When CuHf2Si4 (space group Cmcm) is calculated with r²SCAN, the ρ_calc is 8.15 g/cm³, the ΔE vs. competing phases is 3 meV/atom, the atomisation energy per atom is 5.56 eV/atom and the electronic DOS g(EF) is 0.25 per eV per atom.
When InBiS4 (space group P2/m) is calculated with r2SCAN+rVV10, the ρ_calc is 5.37 g/cm³, the ΔE vs. competing phases is 271 meV/atom and the atomisation energy per atom is 3.16 eV/atom.
When ordered Hf0.5Zr0.5W2 (space group F-43m) is calculated with r²SCAN, the ρ_calc is 15.15 g/cm³, the ΔE vs. competing phases is 0 meV/atom, the atomisation energy per atom is 7.47 eV/atom and the electronic DOS g(EF) is 0.37 per eV per atom.
When SnHgS3 (space group P2_1/m) is calculated with r²SCAN, the ρ_calc is 5.66 g/cm³, the ΔE vs. competing phases is 41 meV/atom and the atomisation energy per atom is 2.87 eV/atom.
When skutterudite Ir2Sn3Se3 is calculated with r²SCAN, the ρ_calc is 8.85 g/cm³, the ΔE vs. competing phases is -71 meV/atom and the atomisation energy per atom is 4.48 eV/atom. In experiments on Ir2Sn3Se3 (R-3), the density is 9.054 g/cm³ (rhombohedral, calculated from X-ray cell).
When Ti2Cu2La2Ba2O11 (space group P4/mmm) is calculated with r²SCAN, the ρ_calc is 6.44 g/cm³, the ΔE vs. competing phases is -18 meV/atom and the atomisation energy per atom is 6.13 eV/atom.
We ran r²SCAN on USc2O6 (space group P-31m) and found that its ρ_calc is 6.26 g/cm³, its ΔE vs. competing phases is 64 meV/atom and its atomisation energy per atom is 6.95 eV/atom.
When PdLaSiH (space group Imm2) (no spin) is calculated with r²SCAN, the ρ_calc is 6.52 g/cm³, the atomisation energy per atom is 4.55 eV/atom and the electronic DOS g(EF) is 0.493 per eV per atom.
When IrMgSr2O6 (space group I4/m) is calculated with r²SCAN, the ρ_calc is 6.63 g/cm³, the ΔE vs. competing phases is -74 meV/atom and the atomisation energy per atom is 5.26 eV/atom.
We ran r²SCAN on Zn3Pd (space group I4/mmm) and found that its ρ_calc is 9.05 g/cm³, its ΔE vs. competing phases is -11 meV/atom, its atomisation energy per atom is 2.50 eV/atom and its electronic DOS g(EF) is 0.20 per eV per atom.
When Ag2S3 (space group Fdd2) is calculated with r²SCAN, the ρ_calc is 4.39 g/cm³, the ΔE vs. competing phases is 85 meV/atom and the atomisation energy per atom is 2.92 eV/atom.
When In2CuAgSe4 (space group I-4) is calculated with r2SCAN+rVV10, the ρ_calc is 5.76 g/cm³, the ΔE vs. competing phases is 4 meV/atom and the atomisation energy per atom is 3.44 eV/atom.
When Cu3In2GaSe6 (space group C2) is calculated with r2SCAN+rVV10, the ρ_calc is 5.73 g/cm³, the ΔE vs. competing phases is 4 meV/atom and the atomisation energy per atom is 3.62 eV/atom.
When TlSr3Li (space group Cmcm) is calculated with r2SCAN+rVV10, the ρ_calc is 4.14 g/cm³, the ΔE vs. competing phases is 22 meV/atom, the atomisation energy per atom is 2.20 eV/atom and the electronic DOS g(EF) is 0.67 per eV per atom.
We ran r²SCAN on InMg16Sr2 (space group Cm) and found that its ρ_calc is 2.34 g/cm³, its ΔE vs. competing phases is 4 meV/atom, its atomisation energy per atom is 1.85 eV/atom and its electronic DOS g(EF) is 0.42 per eV per atom.
When VZrO4 (space group P2/c) is calculated with r²SCAN, the ρ_calc is 5.49 g/cm³, the ΔE vs. competing phases is 16 meV/atom and the atomisation energy per atom is 6.79 eV/atom.